Calculated properties

derived from a search for surface states (r2SCAN) predicts that Pb2MgWO6 (space group Fm-3m) (remark: may differ on a face or cut of like energy; the crystal distorts in a learned potential) has a semi-local surface gap normalised to the bulk value, E_g,surf/E_g,bulk of 100 %.
derived from a search for surface states (r2SCAN) predicts that Be3 O4 Sr1 (space group No. 190) has a semi-local surface gap normalised to the bulk value, E_g,surf/E_g,bulk of 77 %.
derived from a search for surface states (r2SCAN) gives Ca5 N6 Si2 (space group No. 12) a semi-local surface gap normalised to the bulk value, E_g,surf/E_g,bulk of 56 %.
derived from a search for surface states (r2SCAN) predicts that O4 Pb1 Zr1 (space group No. 88) (remark: may differ on a face or cut of like energy) has a semi-local surface gap normalised to the bulk value, E_g,surf/E_g,bulk of 89 %.
derived from a search for surface states (r2SCAN) gives PbSb2O6-type CaSb2O6 a semi-local surface gap normalised to the bulk value, E_g,surf/E_g,bulk of 93 %.
derived from a search for surface states (r2SCAN) gives I2 O6 Zn1 (space group No. 4) a semi-local surface gap normalised to the bulk value, E_g,surf/E_g,bulk of 99 %.
derived from a search for surface states (r2SCAN) gives orthorhombic MgSiN2 (space group No. 33) a semi-local surface gap normalised to the bulk value, E_g,surf/E_g,bulk of 57 %.
derived from a search for surface states (r2SCAN) gives β-ZnP2 (remark: may differ on a face or cut of like energy) a semi-local surface gap normalised to the bulk value, E_g,surf/E_g,bulk of 100 %.